According to r2SCAN on r2SCAN+rVV10 geometries, a C atom (in a molecule with no bond to the surface; bonded to 3 C and Ru; one of 2 alike) of intact adsorbed Ru(EtCp)2 on Ru(0001), with a full layer of H in fcc hollows (coverage 0.99 per nm²) (remark: the hole is probably overscreened in this small cell) has a final-state Bader charge of C, including the core-hole charge of -1.20 e and an increase in the adsorbate's Bader electron population with the core hole (an overestimate of the charge transfer) of 0.26.
At the r2SCAN level, a defect pair of O in an interstitial position and Sc at the Si position (Oᵢ–Sc(Si)) in 4H-SiC in #186 (4H polytype, -3 charge state, Si site with 4 C neighbors at 1.88–1.89 Å) shows an atoms-in-molecules (AIM) charge of one carbon atom 3.5 Å from the defect's center of -2.73 e, an atoms-in-molecules (AIM) charge of one silicon atom 3.9 Å from the defect's center of 2.73 e and an atoms-in-molecules (AIM) charge of one carbon atom 4.1 Å from the defect's center of -2.72 e.